First-principles data

* Ni$_{5}$Pt$_{5}$Co$_{2}$Fe$_{4}$ (space group Amm2), Ag substitutional on Pt (next to 2 Co, 4 Fe, 2 Ni and 4 Pt), 1 of 10 replaced: r²SCAN+rVV10 (remark: doubtful: it includes the strain energy of another functional's geometry) substitution energy 1.31 eV
* Ba$_{4}$SbS$_{2}$(110) slab (space group Cmcm), 8.9 Å thick layer: r2SCAN specific surface energy 0.49 J m⁻²
* Cu$_{4}$HfY (space group P4/mmm): HSE06 E$_{f}$ -0.14 eV/atom
* SnHgCu$_{2}$S$_{3}$Te (space group Cm), As substitutional on S (site 2 of 2), 1 of 12 replaced: r2SCAN lattice parameter along the a axis 8.130 Å, lattice parameter b 8.136 Å, unit-cell edge length c 6.951 Å, mean dopant-site bond length (CN = 4) 2.465 Å, volume change per atom 0.614 %